Formula, Theory, Remark, Longest Mo-F bond length in the adsorbate [Å]
Mo(CH3)F4 on the (110) surface of molybdenum, rev-vdW-DF2, "some starts fell apart, so it may be short-lived", 2.15